DFT results

compound  space group  system  theory  remark  result
AgAu₄Sn  P6̄m2, hexagonal  -  DFT (PBEsol)  -  cell volume per atom 18 A^3/atom
GeLi₂PbS₄  I4̄, tetragonal  (001) plane strained biaxially by -3%  SevenNet-0 (machine-learned potential)  -  cell volume per atom 24 A^3/atom
SeTeW  -  free-standing 2D crystal  DFT (PBEsol)  -  hole effective mass mh* harmonically averaged over directions 0.531 m₀
B₂CoNi  Pmn2₁, orthorhombic  -  PET-OMat-S (machine-learned potential)  -  minimum optical phonon frequency ω_min at the Γ point (imaginary modes negative) 186.4 cm⁻¹
O₃PbTi  R3m, rhombohedral  -  hybrid DFT (HSE06)  -  calculated bandgap 3.3 eV
Co₉FeMnPt  P3m1, trigonal  +2% (0001) biaxial strain, out-of-plane dimension fixed  DFT (PBE)  -  average nearest-neighbor distance 2.534 Å; shortest center-to-vertex distance in the Pt coordination polyhedron 2.573 Å; longest Pt–X distance (X = first-shell neighbor) 2.592 Å
Ag5CuSn2  Pmm2  -2% biaxial strain in the (010) plane  DFT (PBE)  doubtful  ΔE vs. the undeformed cell 5.096 meV/atom
GeSc₂Se₂Te₂  I4̄m2, tetragonal  uniaxial strain ε = +1.5% along [100]  DFT (PBE)  doubtful: the gap is so narrow that the bands may be inverted  hole effective mass mh* harmonically averaged over directions 0.421 m₀
Al₂CGeMg  P3m1, trigonal  at 3 gigapascals  DFT (r2SCAN)  -  calculated bandgap 0.0 eV
SnAl  P63/mmc  -  MACE-MPA-0 (machine-learned potential)  -  cell volume per atom 29 A^3/atom
OOsSn  Pmn2₁, orthorhombic  -  DFT (PBEsol)  -  formation energy -0.1 eV per atom
HgP₄Pb₃Ta  P4̄3m, cubic  at 8 gigapascals  DFT (PBEsol)  -  cell volume per atom 25 A^3/atom
HfO₅Ti₂  Cm, monoclinic  (001) plane strained biaxially by -2.4%  MACE-MPA-0 (machine-learned potential)  -  ΔE vs. the undeformed cell 6.021 meV/atom; average in-plane stress (tensile positive) -3.956 GPa
CFe₃Ga  Pm3̄m, cubic  moments aligned ferromagnetically  DFT (PBE)  -  net magnetization 0.6 Bohr magnetons per atom
S₅Se₃Sn₂Ti₂  Pm, monoclinic  -  rev-vdW-DF2  -  formation energy -0.8 eV per atom
IrO₄Ti  P2₁/c, monoclinic  uniaxial strain ε = -1% along [001]  DFT (PBEsol)  -  longest O–X distance (X = first-shell neighbor) 2.015 Å; mean transverse strain ε_trans 0.388 %